A Ga atom (bonded to 4 O; 2.79 Å from the defect) at interstitial H (charge +1; as a hydroxyl; nearest metals Zn at 2.4 Å, Ga at 2.4 Å, Ga at 2.6 Å, Zn at 2.6 Å and Ga at 2.8 Å) in non-crystalline Ga-Zn oxide of metal composition Ga:Zn = 2:1 was studied in LAK on r2SCAN geometries (remark: such values missed their lab check; a learned potential made the glass; includes a lasting rearrangement of the glass), where its ⁷¹Ga quadrupolar coupling constant C_Q equals 17.5 MHz. Within HSE06 on r2SCAN geometries, a Ga atom (bonded to 5 O at 1.83 to 2.18 Å) in non-crystalline Ga-Zn oxide of metal composition Ga:Zn = 5:1 (pristine structure from quench run 4) (remark: such values missed their lab check; a learned potential made the glass) is found to have a ⁷¹Ga quadrupolar coupling constant C_Q of -11.2 MHz. Within HSE06 on r2SCAN geometries, a Ga atom (bonded to 4 O; 3.33 Å from the defect) at an O vacancy holding two H (charge 0; as two H on metals; the missing O was bonded to 3 Ga and 1 Zn; nearest metals Ga at 1.7 Å, Ga at 2.0 Å, Ga at 2.4 Å, Zn at 2.7 Å and Ga at 3.5 Å) in amorphous In-Ga-Zn oxide (In:Ga:Zn = 1:4:1) (remark: such values missed their lab check; a learned potential made the glass) is found to have a ⁷¹Ga quadrupolar coupling constant C_Q of 11.2 MHz. Within r2SCAN, a Ga atom (bonded to 5 O; 3.14 Å from the defect) at interstitial H (charge -1; as H on metal; nearest metals Ga at 1.7 Å, In at 2.2 Å, In at 2.8 Å, Ga at 2.9 Å and Ga at 3.1 Å) in non-crystalline In-Ga oxide of metal composition In:Ga = 2:1 (remark: such values missed their lab check; a learned potential made the glass; the structure isn't a minimum in HSE06; usually not the lowest form at this charge; the sign means little, as η is near 1) is found to have a ⁷¹Ga quadrupolar coupling constant C_Q of -10.2 MHz and a η (EFG) of 0.95. Within HSE06 on r2SCAN geometries, a Ga atom (bonded to 5 O; 3.19 Å from the defect) at an O vacancy with one H 3.0 Å away (charge -1; as H on metal; the missing O was bonded to 3 Ga; the metals nearest to the vacant site are Ga at 1.4 Å, Ga at 1.7 Å, Ga at 2.2 Å, Ga at 3.5 Å and Ga at 3.5 Å) in non-crystalline In-Ga oxide of metal composition In:Ga = 1:5 (remark: such values missed their lab check; a learned potential made the glass; metals trap two of the electrons, and in HSE06 such forms are almost never as stable as charge +1; includes a lasting rearrangement of the glass; the sign means little, as η is near 1) is found to have a ⁷¹Ga quadrupolar coupling constant C_Q of 7.1 MHz. A Ga atom (bonded to 4 O; 3.19 Å from the defect) at an O vacancy holding two H (charge +2; as one H on metal and a hydroxyl; the missing O was bonded to 2 In and 1 Ga; nearest metals Ga at 1.9 Å, In at 2.7 Å, Ga at 3.0 Å, Ga at 3.2 Å and In at 3.4 Å) in non-crystalline In-Ga oxide of metal composition In:Ga = 1:2 was studied in LAK on r2SCAN geometries (remark: such values missed their lab check; a learned potential made the glass), where its ⁷¹Ga quadrupolar coupling constant C_Q equals 13.4 MHz. Within r2SCAN, a Ga atom (bonded to 5 O; 3.67 Å from the defect) at interstitial H (charge +1; as a hydroxyl; nearest metals Ga at 2.4 Å, Ga at 2.5 Å, Ga at 3.2 Å, Ga at 3.2 Å and In at 3.5 Å) in amorphous In-Ga-Zn-O (In:Ga:Zn = 2:3:1) (remark: such values missed their lab check; a learned potential made the glass; includes a lasting rearrangement of the glass) is found to have a ⁷¹Ga quadrupolar coupling constant C_Q of -36.7 MHz and a η (EFG) of 0.44. Within r2SCAN, a Ga atom (bonded to 5 O; 3.03 Å from the defect) at interstitial H (charge -1; as a hydroxyl; nearest metals Ga at 2.4 Å, In at 2.7 Å, In at 2.8 Å, Ga at 3.0 Å and Ga at 3.1 Å) in non-crystalline In-Ga oxide of metal composition In:Ga = 1:1 (remark: such values missed their lab check; a learned potential made the glass; it may ionize in a larger cell; metals trap two of the electrons, and in HSE06 such forms are almost never as stable as charge +1) is found to have a ⁷¹Ga quadrupolar coupling constant C_Q of 20.4 MHz and a η (EFG) of 0.50.